Task: estimate the SevenNet-l3i5 (machine-learned potential) result for InCu3O2 (R-3m) (remark: without LO-TO splitting).
Answer: top optical phonon 589 cm-1